Simulation summary

formula	symmetry	case	functional	result
Sr3Te2S	P-3m1	-	HSE06 with spin–orbit coupling	intrinsic S at 900 K -471 μV K⁻¹
Li2HgAlF8	Cmmm	-	r²SCAN	asymmetry parameter η of the Li EFG tensor 0.85; Hg-site V_zz -5.34 ×10²¹ V/m²; asymmetry parameter η of the Hg EFG tensor 0.74
Sc3AuGa5	P-62m	197Au Mössbauer resonance	r²SCAN	QS(Au) -0.09 mm/s; Au-site V_zz -0.89 ×10²¹ V/m²; asymmetry parameter η of the Au EFG tensor 0.00
Ca2HfO4	Pbam	vanadium substituting for Hf, defect formation energy minimized over growth conditions	r²SCAN with HSE06 band edges	formation energy (E_F = E_g/2) 0.49 eV